compound & space group & system & theory & remark & result \\
\hline
bare aluminum (111) substrate & - & band of the symmetric Si-C stretch of CH3 bonded to Si (one mode per cell) at the reacting site after the step SiMe3* → SiMe2* + Me* (earlier: SiMe3(NMe2) dissociates at its bond to NMe2), 1.1 nm² surface cell & DFT-PBEsol & such values missed their lab check in r2SCAN+rVV10; the product may have lower forms & harmonic normal-mode frequency 607 cm^-1 \\
aqueous cleavage of the Si-O bond of Si(OH)3-OH by water (helped by acetic acid) & - & 3 additional explicit H₂O, etchant at 1 mol L⁻¹, associative reaction path & LC-ωPBE-D3(BJ)/SMD//B3LYP-D4 & this method missed its lab check & G(reactant complex) − G(separated reactants) at 25 °C 13.2 kJ/mol; free energy of activation from the separated reactants to the first transition state at 25 °C (Si–O bond formation with 2 hydrogen transfers) 66.9 kJ/mol; Gibbs energy of the addition intermediate at 25 °C measured from the isolated reactants 53.7 kJ/mol; Gibbs free energy of TS2 (Si–O bond cleavage) relative to the separated reactants at 25 °C 57.1 kJ/mol; ΔGPC relative to isolated reactants (T = 25 °C) 15.1 kJ/mol \\
the gas-phase oxidative addition Rh(acac)(CO) + H2S → RhH(acac)(SH)(CO) & - & acac: acetylacetonate & transition-state theory with Eckart tunneling on ωB97M-V//ωB97X-D3(BJ) & this method missed its lab check on rates; in ωB97M-V at 300 °C it's limited by collisions, so only an upper bound; overstated, as the saddle lies below the reactants; may be far slower at low pressure & log10 of the reaction efficiency k/k_coll at 100 °C in the high-pressure limit 0.0; log10 of the reaction efficiency k/k_coll at 200 °C in the high-pressure limit 0.0; log10 of the reaction efficiency k/k_coll at 300 °C in the high-pressure limit 0.0; log10 of the reaction efficiency k/k_coll at 400 °C in the high-pressure limit 0.0 \\
calcium-doped Zn0.67Mg0.33O, rocksalt phase, doping level 16.7% of cation sites & - & cell and ions relaxed to zero stress, single Zn24Mg16Ca8O48 SQS cell & DFT (LDA) & not checked against measurements & lattice constant a 4.289 Å \\
amorphous SiO2 slab bearing 4.1 OH per square nanometer of surface & - & band of the wag of CH2 bonded to C and N (2 modes per cell) at the reacting site after the step O-H* + SiMe3(NC4H8) → O-SiMe2(NC4H8)* + CH4, 1.5 nm² surface cell & rev-vdW-DF2 & such values missed their lab check in r2SCAN+rVV10; one small patch, and a learned potential made the glass; the product may have lower forms & intensity-weighted centroid of the harmonic frequencies 1318 cm^-1 \\
unterminated amorphous InGaZnO4 & - & one impact of a neutral 25 eV Ar atom, perpendicular impact on a slab at 0 K, lateral offsets of 0.86 Å from O lying 2.0 Å below the uppermost host atom and 1.02 Å from Zn lying 2.0 Å below it, depth negative above that atom & r2SCAN molecular dynamics & one trajectory, not a mean; a learned potential made the glass & projectile dNN (t = 70.7 fs) 2.72 Å; projectile dNN (t = 88.7 fs) 2.90 Å; projectile dNN (t = 106.7 fs) 3.10 Å; projectile dNN (t = 124.7 fs) 3.30 Å; projectile dNN (t = 142.5 fs) 3.46 Å \\
SiH3 adsorbate on delta-Ni2Si(100) indexed with b < a < c, Ni termination, precovered with PF3 at 2.9 nm⁻² & - & supercell area of 1.05 nm² & r2SCAN+rVV10//rev-vdW-DF2 & the same calculation in rev-vdW-DF2 missed its lab check on clean surfaces; the layer rearranges into a higher form than its reference, and a lower one may exist & formation energy relative to SiH4(g) and H2(g) -1.84 eV; weakening of adsorption relative to the clean surface (positive if weaker) 0.35 eV \\
an adlayer of CH3C on Al/Ru-terminated RuAl(110) & - & 1.01 nm² cell & optB88-vdW//rev-vdW-DF2 & not checked against measurements & adlayer formation energy per adsorbate at 8.9/nm², with gaseous CH4 and H2 as reference states 1.62 eV; adlayer formation energy per adsorbate at 9.9/nm², with gaseous CH4 and H2 as reference states 1.84 eV \\
zinc-blende boron monoarsenide & - & interstitial gold & r2SCAN with HSE06 band edges & a lower state may be missing; a charge may not be stable & no-phonon line energy for hole trapping by the defect in charge state 0 1.33 eV \\
amorphous mixed oxide of indium, gallium and zinc in the atomic proportions 4:2:3 & - & O atom (neighbours In at 2.09 Å (which has 5 O), In at 2.21 Å (6 O), In at 2.27 Å (6 O), In at 2.28 Å (6 O)), no defects, quench #5, broadening = 1 eV, energy calibrated to expt. ZnO peak & r2SCAN with a full core hole & not checked against measurements; a learned potential made the glass & oxygen K-edge photoabsorption cross section at peak 1 of 4 0.76 Mb; O K-edge absorption cross section at the 2nd of 4 peaks 0.77 Mb; O K-edge XAS peak height (absolute cross section, 3rd of 4 peaks) 0.81 Mb; O K-edge XAS peak cross-section (peak 4 of 4) 0.35 Mb \\
ZB gallium(III) arsenide & - & chromium-for-gallium substitution, minimum-energy configuration at every charge state & DD-r2SCAN & - & elastic dipole P at charge +1, Fermi level at the valence band maximum, with Pij = P δij (positive for expansion of the host) 0.6 eV \\
amorphous Zr2Al2O7 network & - & one N2 molecule & PBE0-D3(BJ) on r2SCAN+rVV10 geometries & not checked against measurements; a learned potential made the glass; for the intact gas, which may also react with the glass; in some cells the gas is partly an ion, which semilocal DFT favours, or one of the path's saddles is unconfirmed, so the barrier may be too low, or a lower path may be missing, or the barrier is only a lower bound for its path & median Ea for permeation (highest transition state on the easiest route through the glass vs. the free gas, n = 5 cells) 5.11 eV; median diffusion barrier over 5 cells (highest point on the lowest-barrier path through the glass, relative to the lowest-energy site) 3.75 eV \\
alpha-aluminium oxide & - & pair made of a lanthanum-for-aluminum substitution and an oxygen interstitial, charge 0, C1 symmetry, atom: the defect's O, with 1 O, 1 Al and 1 La as neighbours & DFT-r2SCAN & - & largest wavenumber from the one-atom partial Hessian (rest of the lattice frozen) 839 cm^-1; single-atom vibrational frequency along the axis of intermediate stiffness with all other atoms frozen 651 cm^-1; lowest principal Einstein frequency of the atom with the rest of the lattice held fixed 384 cm^-1 \\
third transition state in the aqueous cleavage of the B-O bond of B(OH)2-OSi(OH)3 (a cluster model of borosilicate glass) by acid hydrolysis with H3O⁺ & - & 6 further explicit waters, etchant at 1 mol/L, associative path; at this point: B-O breaks and H transfer & ωB97M-V/SMD//B3LYP-D4 & - & Wiberg index of the scissile B–O bond to the leaving group 0.49; IAO atomic charge at the B centre 0.90 e; IAO partial charge of the leaving oxygen atom -0.78 e \\
amorphous mixed oxide of indium, gallium and zinc in the atomic proportions 3:2:1 & - & O atom (bonded to 2 In and 2 Ga; 3.16 Å from the defect) at an O vacancy (charge 0; the missing O was bonded to 1 In and 2 Ga; nearest metals In at 1.7 Å, Ga at 1.8 Å, Ga at 2.6 Å, Ga at 3.1 Å and In at 3.8 Å) & DFT-r2SCAN & such values missed their lab check; a learned potential made the glass & ¹⁷O C_Q -2.23 MHz; quadrupolar asymmetry parameter ηQ 0.53 \\
aqueous equilibrium [Sr(C2H6O7P2)(H2O)5] + 2 H2O ⇌ [Sr(C2H5O7P2)(H2O)7]⁻ + H⁺ & - & ligand, in any protonation state: 1-hydroxyethane-1,1-diphosphonate & r2SCAN-D4/SMD//B3LYP-D4 with no outer waters and a literature proton hydration energy & the same calculation in ωB97M-V/SMD missed its lab check; the method's mean absolute error on like measurements is 4.0 log units & acid dissociation constant (pKa) at 25 °C 9.6 \\
amorphous oxide of In and Ga in the atomic ratio 2:1 & - & O atom (bonded to 3 In; 3.84 Å from the defect) at an O vacancy (charge 0; the missing O was bonded to 2 In and 1 Ga; nearest metals Ga at 1.6 Å, In at 1.9 Å, In at 2.6 Å, Ga at 3.1 Å and In at 3.6 Å) & DFT-r2SCAN & not checked against measurements; a learned potential made the glass; with the core hole its sign may differ & O 1s BE shift (initial state only) vs. mean O BE of the defect-free film -0.90 eV; initial-state chemical shift of the O 1s XPS binding energy from the same atom's defect-free value -0.06 eV \\
added Rh atom in a-La2O3 & - & EF = Eg/2 above the VBM & HSE06 on r2SCAN geometries & not checked against measurements; a learned potential made the glass & preferred charge state 1 e \\
dangling bond on a Si atom bonded to three O, with H added, near the interface of SiO2 on Si(110) in model no. 2 & - & within non-crystalline SiO2, 3.5 Å from interface no. 1 & DFT-r2SCAN & one site in one model; shallow levels aren't counted; a lower structure may be missing & charge state of lowest formation energy over the whole Si band gap 0.00 e \\
Si2N2O (disilicon dinitride oxide) & - & primary Si recoil, sinoite-type lattice with c < b < a, bonded to 3 N, 1 O, 200-atom cell at 0 K, recoil direction about 3° from [-100] and 15° from a bond to a neighbour, its line 0.2 Å off the Si atom 3.1 Å ahead, one trajectory, recoil energy 27.1 eV & r2SCAN molecular dynamics & - & time at which the potential energy reaches its maximum 47.1 fs; distance between the recoiling atom and its original site at the time of maximum PE 1.12 Å; N–N distance of closest approach in the simulation cell 2.44 Å; shortest N-O interatomic distance in the supercell during the trajectory 1.68 Å; shortest N-Si interatomic distance in the supercell during the trajectory 1.50 Å; O–O distance of closest approach in the simulation cell 2.33 Å \\
Si3H8* dissociation to SiH3SiHSiH3* and H* on CH3CH(CH3)O-precovered (4.4 nm⁻²), Si-terminated C54-TiSi2(111) & - & supercell area of 1.36 nm² & rev-vdW-DF2 & this method missed its lab check on clean surfaces' barriers; the layer has a lower arrangement that the search missed; the surface itself rearranges; counts from the reactant's rearranged layer; the top may be too high, as its layer is in a higher form than the reactant's; the search may have missed a lower arrangement of the layer & transition-state energy referenced to the vapor-phase reactant 1.68 eV \\
amorphous Al2SiO5 network & - & reaction Al-O + H2 → Al-H + H-O of one molecule with one Al-O bond, one typical bond, r = 1.76 Å, θ(Al–O–Al) = 114°/128° to it, nearest neighbors of attacked Al: 4 O, of leaving O: 3 Al & r2SCAN on r2SCAN+rVV10 geometries & not checked against measurements; a learned potential made the glass; the search is unsure in glasses with a metal & E(pre-reaction complex) − E(empty glass) − E(free molecule) 0.09 eV \\
amorphous oxide of In and Ga in the atomic ratio 1:2 & - & O atom (bonded to 2 In and 1 Ga; 3.92 Å from the defect) at interstitial H (charge +1; as a hydroxyl; nearest metals Ga at 2.3 Å, Ga at 2.4 Å, In at 2.5 Å, Ga at 3.0 Å and In at 3.0 Å) & DFT-r2SCAN & not checked against measurements; a learned potential made the glass; without the cell's charged background, about 0.2 eV higher per unit of positive charge; with the core hole its sign may differ & O 1s BE shift (initial state only) vs. mean O BE of the defect-free film -0.42 eV; initial-state chemical shift of the O 1s XPS binding energy from the same atom's defect-free value 0.06 eV \\
InP (indium(III) phosphide) & F-43m & Cu substituting for In at the P core of the Lomer edge dislocation, Burgers vector 1/2⟨110⟩, line along ⟨110⟩, glide plane (001), core structure: 5/7 ring, one defect per 16.7 Å of line & HSE06 on r2SCAN geometries & the same calculation in r2SCAN missed its lab check in Si; includes the potential of a charged line, which depends on the cell; the crystal between the cell's cores is strongly sheared & dislocation binding energy for a Fermi level 0.44 eV above the valence band maximum, positive if attractive 1.10 eV; dislocation binding energy for a Fermi level 0.91 eV above the valence band maximum, positive if attractive 0.85 eV \\
Al(CH3)Cl* dissociating to AlCl* + CH3* on Al/Cu-terminated θ-CuAl2 (101) & - & - & optB88-vdW//rev-vdW-DF2 & this method puts whole depositions too far uphill & ΔEr (each adsorbed species calculated separately) 0.16 eV \\
gas-phase abstraction from BCl3 by GeH3 to form BCl2 and GeH3Cl & - & - & ωB97M-V//ωB97X-D3(BJ) & this method missed its lab check on activation energies & enthalpy of the doublet transition state relative to the separated reactants at 298 K 99.2 kJ/mol \\
gaseous SiBrI & - & name: bromoiodosilylene & binary-encounter-Bethe (BEB) theory on G0W0 levels//ωB97X-D3(BJ) & not checked against measurements & electron-impact TICS at 70 eV 13.4 Å²; electron-impact TICS at 100 eV 12.2 Å²; electron-impact TICS at 200 eV 8.76 Å²; electron-impact TICS at 500 eV 4.77 Å²; electron-impact TICS at 1000 eV 2.80 Å² \\
β-Ga2O3 & C2/m & Ca on Ga's site next to a vacancy of Ga, charge -1, spin 1/2, on the Ga site with 4 O at a mean 1.84 Å and the Ga site with 6 O at a mean 2.00 Å, about C1 symmetry, nucleus: Ga with 6 O at 1.93 to 2.18 Å, 2.18 Å from the atom with the most spin & DFT-HSE06 & the isotropic part lacks core polarization & isotropic hf interaction constant a of ⁶⁹Ga -12.0 MHz; axial hyperfine coupling constant b of ⁶⁹Ga (with A∥ = a + 2b) 1.87 MHz \\
Sc in place of Zn at the 180° domain wall on (21-30) in wurtzite ZnO & - & an IDB* with a kink every 2½ cells, whose step moves those kinks, charge +1, one defect per 89 Å² of wall & r2SCAN+rVV10 & not checked against measurements & energy barrier for moving the defect-free domain wall over the same wall area 0.491 eV \\
HfSiO4 & I41/amd & P on Si's site next to Ti on Hf's site, charge -2, spin 1/2, about C1 symmetry, nucleus: O with 1 Si at 1.62 Å, 1 Ti at 2.11 Å and 1 Hf at 2.21 Å, 2.11 Å from the atom with the most spin & PBEsol on HSE06 geometries & - & Fermi contact hyperfine coupling a_iso of ¹⁷O 6.04 MHz; electron–nuclear dipolar coupling constant T for ¹⁷O (A∥ = A_iso + 2T) -1.07 MHz; spin density integrated over the atom's Voronoi cell 0.015 electrons \\
PtAl2 & Fm-3m & Ti migration by the vacancy mechanism, on Al's site, paired with a vacancy of Al & DFT-r2SCAN & - & Bader charge on Ti in the most stable configuration 1.54 e; Ti magnetic moment in the lowest-energy configuration 0 μB; ground-state relaxation volume -3.3 Å^3; d_min(Ti-Pt) in the lowest-energy configuration 2.50 Å; d_min(Ti-Al) in the lowest-energy configuration 2.96 Å \\
wurtzite GaN & P63mc & In on Ga's site next to interstitial Li, charge +1 & DFT-r2SCAN & - & N Bader charge (one atom, 0.1 Å from the defect center) -1.65 e; average Bader charge of 3 Ga atoms 2.0 Å from the defect center 1.59 e; N Bader charge (one atom, 3.1 Å from the defect center) -1.62 e; average Bader charge of 2 N atoms 3.2 Å from the defect center -1.66 e; average Bader charge of 2 N atoms 3.3 Å from the defect center -1.60 e; N Bader charge (one atom, 3.4 Å from the defect center) -1.60 e \\